Simulation summary

Within DFT-PBEsol, the (110) surface of PbZrF6 (Cmme) (15.6 Å film) is found to have a calculated energy gap of 5.18 eV.
Within PBEsol+DMFT, a (111)-oriented surface of cubic NbMo (Fd-3m, cubic) (slab thickness = 11.1 Å) is found to have a calculated energy gap of 0.00 eV.
Within DFT-HSE06, a (110)-oriented surface of tetragonal Fe6PtPdNi2 (P4mm, tetragonal) (slab thickness = 7.5 Å) is found to have a calculated energy gap of 0.00 eV.
Within DFT-HSE06, monoclinic Ag2PdO2 (C2/m, monoclinic) is found to have a calculated energy gap of 1.49 eV.
Within DFT-HSE06, tetragonal MnCo2Al3 (P4/mmm, tetragonal) is found to have a calculated energy gap of 0.00 eV.
monoclinic Ir2Sn3 (C2/c, monoclinic) was studied in r2SCAN+rVV10, where its calculated energy gap equals 0.00 eV.
Within DFT-HSE06, Pb5SSe3Te (Cm) is found to have a calculated energy gap of 0.88 eV.
Within DFT-HSE06, tetragonal Pt7Ga2Sn (I4/mmm, tetragonal) is found to have a calculated energy gap of 0.00 eV.
Within DFT-HSE06, a slab cut parallel to the (010) plane of Cu2SnS3 (approximately 11 Å thick, indexed in the ordered unit cell, with Se on the outermost S sites) is found to have a calculated energy gap of 0.82 eV.
Within PBEsol+DMFT, orthorhombic Pd2Se3 (Cmcm, orthorhombic) is found to have a calculated energy gap of 0.55 eV.
trigonal InGa3P3Sb (P3m1, trigonal) was studied in r2SCAN+rVV10+SOC, where its calculated energy gap equals 0.00 eV.
Within DFT-HSE06, a (11-20)-oriented surface of rhombohedral Ga4N3P (R3m, rhombohedral) (slab thickness = 5.0 Å) is found to have a calculated energy gap of 1.67 eV.
Within DFT-HSE06, a slab cut parallel to the (10-11) plane of Pt2Sn5 (approx. thickness 8 Å, Ga instead of the outermost Sn) is found to have a calculated energy gap of 0.00 eV.
Within DFT-PBEsol, tetragonal PuIn (P4/mmm, tetragonal) is found to have a calculated energy gap of 0.00 eV.
monoclinic Cd5Hg7S10Se2 (Pm, monoclinic) was studied in B3LYP, where its calculated energy gap equals 0.96 eV.
Within HSE06+D3(BJ), monoclinic BiAsSe (C2/m, monoclinic) is found to have a calculated energy gap of 0.00 eV.